Calculated properties

| Compound | Case | Method | Remark | Result |
|---|---|---|---|---|
| clean Ru(0001) | reaction HfCp(NMe2)3 → Hf(C5H5)(NMe2)2* + NMe2* (HfCp(NMe2)3 = (cyclopentadienyl)tris(dimethylamido)hafnium) at a full inhibitor layer of ethanol (bound by EtOH → C2H5O* + ½ H2; 5.7 per nm²), cell footprint 1.57 nm², gas pressure set to 10 Pa | transition-state theory on rev-vdW-DF2//r²SCAN+rVV10 | not checked against measurements; a product has no bond to the surface, and might desorb; an unconfirmed saddle; includes a rearrangement of the surface; the inhibitors move aside, over an unknown barrier; with estimated vibrations | base-10 logarithm of the per-site net rate in s⁻¹ at 150 °C, assuming no competing reactions -22.5; base-10 logarithm of the per-site net rate in s⁻¹ at 250 °C, assuming no competing reactions -19.5; base-10 logarithm of the per-site net rate in s⁻¹ at 350 °C, assuming no competing reactions -17.5 |
| Si(110) surface with each topmost Si atom capped by one hydrogen atom | reaction Si-H* + BuSH → Si-SBu* + H2 (BuSH = butanethiol), cell footprint 1.25 nm², gas pressure set to 10 Pa | transition-state theory on rev-vdW-DF2//r²SCAN+rVV10 | this method missed its lab check on sticking probabilities; with estimated vibrations | base-10 logarithm of the per-site net rate in s⁻¹ at 150 °C, assuming no competing reactions -16.0; base-10 logarithm of the per-site net rate in s⁻¹ at 250 °C, assuming no competing reactions -13.0; base-10 logarithm of the per-site net rate in s⁻¹ at 350 °C, assuming no competing reactions -11.0; base-10 logarithm of the per-site net rate in s⁻¹ at 450 °C, assuming no competing reactions -9.5 |
| bare W(110) | reaction Hf(NMe2)4 → Hf(NMe2)3* + NMe2* (Hf(NMe2)4 = tetrakis(dimethylamido)hafnium) at a full inhibitor layer of hexanethiol (bound by HexSH → C6H13S* + ½ H2; 6.1 per nm²), less one molecule per cell,, 1.48 nm² cell, gas at 10 Pa | transition-state theory on rev-vdW-DF2//r²SCAN+rVV10 | not checked against measurements; from a constrained structure, not a true saddle; the final products' energy is unknown; the reference layer relaxed to a lower form; with estimated vibrations | base-10 logarithm of the per-site net rate in s⁻¹ at 150 °C, assuming no competing reactions -87.1; base-10 logarithm of the per-site net rate in s⁻¹ at 250 °C, assuming no competing reactions -71.8; base-10 logarithm of the per-site net rate in s⁻¹ at 350 °C, assuming no competing reactions -61.4 |
| β-Si3N4(0001) with mixed OH/NH termination (6.0 and 6.0 groups per nm², respectively) | reaction O-H* + Hf(NEtMe)4 → O-Hf(NEtMe)3* + HNEtMe (Hf(NEtMe)4 = tetrakis(ethylmethylamido)hafnium), cell footprint 1.50 nm², gas pressure set to 10 Pa | transition-state theory on rev-vdW-DF2//r²SCAN+rVV10 | this method missed its lab check on sticking probabilities; an upper limit; no saddle was found; the slab has a lower form | base-10 logarithm of the per-site net rate in s⁻¹ at 150 °C, assuming no competing reactions 4.1; base-10 logarithm of the per-site net rate in s⁻¹ at 250 °C, assuming no competing reactions 4.1; base-10 logarithm of the per-site net rate in s⁻¹ at 350 °C, assuming no competing reactions 4.0; base-10 logarithm of the per-site net rate in s⁻¹ at 450 °C, assuming no competing reactions 3.5 |
| clean Co(0001) | reaction Ru(EtCp)2 → Ru(EtCp)* + EtCp* (Ru(EtCp)2 = bis(ethylcyclopentadienyl)ruthenium) at a full inhibitor layer of butanal (bound by butanal → C4H7O* + ½ H2; 6.1 per nm²), cell footprint 1.47 nm², gas pressure set to 10 Pa | transition-state theory on r²SCAN+rVV10 | not checked against measurements; a structure isn't fully relaxed; a surface atom is drawn up, over an unknown barrier; from a constrained structure, not a true saddle; the final products' energy is unknown; the top may be a constrained point on the way into the layer; with estimated vibrations | base-10 logarithm of the per-site net rate in s⁻¹ at 150 °C, assuming no competing reactions -55.7; base-10 logarithm of the per-site net rate in s⁻¹ at 250 °C, assuming no competing reactions -45.3; base-10 logarithm of the per-site net rate in s⁻¹ at 350 °C, assuming no competing reactions -38.2 |
| amorphous Al2O3 with 7.2 OH/nm² | reaction Ru(tmm)(CO)3 → Ru(tmm)(CO)2* + CO (Ru(tmm)(CO)3 = tricarbonyl(trimethylenemethane)ruthenium) at a full inhibitor layer of (dimethylamino)trimethylsilane (bound by SiMe3(NMe2) + H* → SiC3H9* + C2H7N; 2.7 per nm²), less one molecule per cell,, cell footprint 1.11 nm², gas pressure set to 10 Pa | transition-state theory on r²SCAN+rVV10 | not checked against measurements; one patch of a glass that a learned potential made; the slab has a lower form; with estimated vibrations | base-10 logarithm of the per-site net rate in s⁻¹ at 150 °C, assuming no competing reactions -12.9; base-10 logarithm of the per-site net rate in s⁻¹ at 250 °C, assuming no competing reactions -10.6; base-10 logarithm of the per-site net rate in s⁻¹ at 350 °C, assuming no competing reactions -9.0 |
| clean Mo(110) | reaction MoO2Cl2 → MoO2Cl2* (between the inhibitors) at a full inhibitor layer of ethanethiol (bound by EtSH → C2H5S* + ½ H2; 5.9 per nm²), less one molecule per cell,, cell footprint 1.54 nm², gas pressure set to 10 Pa | transition-state theory on optB88-vdW//r²SCAN+rVV10 | not checked against measurements; from a constrained structure, not a true saddle; the adsorbed precursor is ionized, so this holds only at about one per cell; the top may be a constrained point on the way into the layer; with estimated vibrations | base-10 logarithm of the per-site net rate in s⁻¹ at 250 °C, assuming no competing reactions 4.2; base-10 logarithm of the per-site net rate in s⁻¹ at 400 °C, assuming no competing reactions 4.2; base-10 logarithm of the per-site net rate in s⁻¹ at 550 °C, assuming no competing reactions 4.1 |
| amorphous HfO2 with 6.7 OH per nm² | reaction MoO2Cl2 → MoO2Cl* + Cl* at a full inhibitor layer of butylphosphonic acid (bound by BuPO3H2 + OH* → PC4H10O3* + H2O; 3.3 per nm²), less one molecule per cell,, 1.19 nm² cell, gas at 10 Pa | transition-state theory on rev-vdW-DF2//r²SCAN+rVV10 | not checked against measurements; one patch of a glass that a learned potential made; the product can fall back, so it assumes a further step that takes 1 s; with estimated vibrations | base-10 logarithm of the per-site net rate in s⁻¹ at 250 °C, assuming no competing reactions -6.2; base-10 logarithm of the per-site net rate in s⁻¹ at 400 °C, assuming no competing reactions -7.9; base-10 logarithm of the per-site net rate in s⁻¹ at 550 °C, assuming no competing reactions -9.0 |
| amorphous SiO2 with 4.1 OH per nm² | reaction O-H* + Ru(tmm)(CO)3 → O-Ru(CO)3(tmm·H)* (Ru(tmm)(CO)3 = tricarbonyl(trimethylenemethane)ruthenium) at a full inhibitor layer of butyl(dimethylamino)dimethylsilane (bound by SiMe2(nBu)(NMe2) + H* → SiC6H15* + C2H7N; 2.1 per nm²), 1.45 nm² cell, gas at 10 Pa | transition-state theory on HSE06-D3(BJ)//r²SCAN+rVV10 | not checked against measurements; from a constrained structure, not a true saddle; one patch of a glass that a learned potential made; the product can fall back, so it assumes a further step that takes 1 s; the slab has a lower form; with estimated vibrations | base-10 logarithm of the per-site net rate in s⁻¹ at 150 °C, assuming no competing reactions -19.1; base-10 logarithm of the per-site net rate in s⁻¹ at 250 °C, assuming no competing reactions -18.2; base-10 logarithm of the per-site net rate in s⁻¹ at 350 °C, assuming no competing reactions -17.5 |
| amorphous TiO2 with 4.1 OH/nm² | reaction O-H* + HfCl4 → O-HfCl3* + HCl at a full inhibitor layer of butylphosphonic acid (bound by BuPO3H2 + OH* → PC4H10O3* + H2O; 3.4 per nm²), cell footprint 1.46 nm², gas pressure set to 10 Pa | transition-state theory on r²SCAN+rVV10 | not checked against measurements; a surface atom is drawn up, over an unknown barrier; from a constrained structure, not a true saddle; one patch of a glass that a learned potential made; other bonds change too; with estimated vibrations | base-10 logarithm of the per-site net rate in s⁻¹ at 150 °C, assuming no competing reactions -26.0; base-10 logarithm of the per-site net rate in s⁻¹ at 250 °C, assuming no competing reactions -18.6; base-10 logarithm of the per-site net rate in s⁻¹ at 350 °C, assuming no competing reactions -13.8 |
| pristine TiN(100) | reaction [C5H4N]* + Hf(NMe2)4 → NMe2* + [C5H4N]Hf(NMe2)3* (Hf(NMe2)4 = tetrakis(dimethylamido)hafnium) at a full inhibitor layer of pyridine (bound by pyridine → C5H4N* + ½ H2; 4.5 per nm²), cell footprint 1.78 nm², gas pressure set to 10 Pa | transition-state theory on rev-vdW-DF2//r²SCAN+rVV10 | not checked against measurements; from a constrained structure, not a true saddle; the final products' energy is unknown; with estimated vibrations | base-10 logarithm of the per-site net rate in s⁻¹ at 150 °C, assuming no competing reactions -72.0; base-10 logarithm of the per-site net rate in s⁻¹ at 250 °C, assuming no competing reactions -59.6; base-10 logarithm of the per-site net rate in s⁻¹ at 350 °C, assuming no competing reactions -51.2 |
| clean Cu(111) | reaction Hf(NO3)4 → HfN4O12* (with its ring open), cell footprint 0.88 nm², gas pressure set to 10 Pa | transition-state theory on r²SCAN+rVV10 | this method missed its lab check on sticking probabilities; an upper limit; no saddle was found; the adsorbed molecule has a nearly broken bond | base-10 logarithm of the per-site net rate in s⁻¹ at 150 °C, assuming no competing reactions 4.1; base-10 logarithm of the per-site net rate in s⁻¹ at 250 °C, assuming no competing reactions 4.0; base-10 logarithm of the per-site net rate in s⁻¹ at 350 °C, assuming no competing reactions 4.0; base-10 logarithm of the per-site net rate in s⁻¹ at 450 °C, assuming no competing reactions 4.0 |
| a-WO3 surface (4.1 OH nm⁻²) representing the native oxide of tungsten | reaction O-H* + Ru(dmbd)(CO)3 → O-Ru(CO)3(dmbd·H)* (Ru(dmbd)(CO)3 = tricarbonyl(2,3-dimethylbutadiene)ruthenium), cell footprint 1.46 nm², gas pressure set to 10 Pa | transition-state theory on r²SCAN+rVV10 | this method missed its lab check on sticking probabilities; a lower path may exist; one patch of a glass that a learned potential made; the product can fall back, so it assumes a further step that takes 1 s | base-10 logarithm of the per-site net rate in s⁻¹ at 150 °C, assuming no competing reactions -4.9; base-10 logarithm of the per-site net rate in s⁻¹ at 250 °C, assuming no competing reactions -6.9; base-10 logarithm of the per-site net rate in s⁻¹ at 350 °C, assuming no competing reactions -8.2; base-10 logarithm of the per-site net rate in s⁻¹ at 450 °C, assuming no competing reactions -9.1 |
| hydroxylated m-ZrO2(-111) with 4.5 bridging OH/nm² | reaction Ru(tmm)(CO)3 → Ru(tmm)(CO)2* + CO (Ru(tmm)(CO)3 = tricarbonyl(trimethylenemethane)ruthenium), cell footprint 1.33 nm², gas pressure set to 10 Pa | transition-state theory on r²SCAN+rVV10 | this method missed its lab check on sticking probabilities | base-10 logarithm of the per-site net rate in s⁻¹ at 150 °C, assuming no competing reactions -9.9; base-10 logarithm of the per-site net rate in s⁻¹ at 250 °C, assuming no competing reactions -8.2; base-10 logarithm of the per-site net rate in s⁻¹ at 350 °C, assuming no competing reactions -7.0; base-10 logarithm of the per-site net rate in s⁻¹ at 450 °C, assuming no competing reactions -6.1 |